{"formula": "Cd12Se9Te2S", "sg": "Cm, #8", "xc": "SCAN", "ΔE_mix vs. Cm Cd4Se3Te and Cm Cd4Se3S [meV/atom]": -2.201}